Task: estimate the HSE06 on r2SCAN geometries result for a Zn atom (neighbours O at 1.94, 2.04, 2.10 and 2.10 Å; nearest metal Ga at 2.81 Å; 3.31 Å from the defect) at an O vacancy holding one H (charge 0; as H on metal; the missing O was bonded to 2 In and 1 Ga; nearest metals Ga at 1.9 Å, In at 2.0 Å, In at 2.3 Å, Ga at 3.3 Å and Zn at 3.4 Å) in amorphous indium gallium zinc oxide with an atomic ratio of In:Ga:Zn = 3:2:1 (remark: a learned potential made the glass; it may ionize in a larger cell; this form is never the stable one in HSE06).
Answer: net s spin on the atom (in its PAW sphere) 0.014 electrons, net p spin on the atom (in its PAW sphere) 0.018 electrons and net d spin on the atom (in its PAW sphere) 0.016 electrons